HSE06 gives TiMoN [P4/nmm, No. 129] a bulk elastic modulus of 276 GPa. PBEsol gives Li₄ZrS₄ [I4̄2m, No. 121] a bulk elastic modulus of 26 GPa. PBEsol gives ScInGaAl [Pmmm, No. 47] a bulk elastic modulus of 79 GPa. SOGGA gives SrSF [C2/m, No. 12] a bulk elastic modulus of 55 GPa. PBEsol gives TiV₂SiC₄ [P3m1, No. 156] a bulk elastic modulus of 205 GPa. MACE-MPA-0 (machine-learned potential) gives La3In2Ge [P-3m1] a bulk elastic modulus of 52 GPa. PBEsol gives In₄SbPBi₂ [I4̄, No. 82] a bulk elastic modulus of 43 GPa. PET-MAD-S 1.6 (machine-learned potential) gives Ta₃Mo₅ [P4mm, No. 99] a bulk elastic modulus of 176 GPa.